When the Pd_i defect in α-germanium selenide (atoms exchanged with reservoirs of the pure elements) is calculated with DFT-HSE06 (remark: a lower state may be missing; a hybrid suits this metal reservoir poorly; not checked against measurements), the defect formation energy E^f for a mid-gap Fermi level is 0.17 eV, the energetically most favorable charge state, Fermi level halfway between VBM and CBM is 0.00 e, the formation energy E_f of the defect with charge +2 for a Fermi level at the top of the valence band is -0.49 eV, the formation energy E_f of the defect with charge +1 for a Fermi level at the top of the valence band is -0.21 eV and the formation energy E_f of the defect with charge 0 for a Fermi level at the top of the valence band is 0.17 eV.